calcium zirconium oxide (CaZrO3), thin (010)-oriented layer, about 10 Å thick (on the ordered crystal's own axes), with Sr for the outermost Ca; LDA; EA: 1.39 eV
potassium sodium phosphide (KNa2P) (Pmmn), (010)-oriented surface, 16.0 Å film; r²SCAN+D3(BJ); EA: 1.85 eV
TiGeO4 (C2/m), (110) surface, 10.5 Å film; HSE; EA: 4.19 eV
Ga3AlBAs5 (Cm), (010)-oriented surface, 3.9 Å film; GGA-PBEsol; EA: 3.86 eV
potassium gold iodide (K5AuI4) (I4/mmm), (001)-oriented surface, 17.3 Å film; GGA-PBEsol; EA: 2.31 eV
Cs2SeCl6 (Fm-3m), (110)-oriented surface, 7.3 Å film; r²SCAN; EA: 3.87 eV
lead tin sulfide (Pb2SnS3) (Immm), (100)-oriented surface, 4.1 Å film; TPSS; EA: 3.04 eV
beryllium mercury zinc sulfide (BeHgZn2S4) (R3m), (11-20)-oriented surface, 5.6 Å film; HSE; EA: 3.57 eV
beryllium zinc selenide (BeZn3Se4) (I-42m), (100)-oriented surface, 13.8 Å film; GGA-PBEsol; EA: 4.99 eV
ordered Cd0.5Zn0.5Se (Pmn21), (100)-oriented surface, 8.2 Å film; GGA-PBEsol; EA: 4.04 eV
MgSeO4 (I-4), (100)-oriented surface, 13.5 Å film; vdW-DF3-opt1; EA: 5.25 eV
TiTaO4 (P2/c), (001) surface, 5.0 Å film; r²SCAN; EA: 4.07 eV
calcium tungsten nitride (Ca3W2N6), thin (101)-oriented layer, about 8 Å thick (on the ordered crystal's own axes); r²SCAN; EA: 3.20 eV
Si2Te2I (P-1), atomically thin sheet, 4 layers; rVV10; EA: 3.83 eV
indium aluminum selenide (InAlSe3) (R3m), atomically thin sheet, 2 layers; TASK (remark: doubtful); EA: 6.28 eV
scandium tantalum oxide (ScTaO4) (P2/m), atomically thin sheet, 1 layer; r²SCAN+D3(BJ); EA: 4.27 eV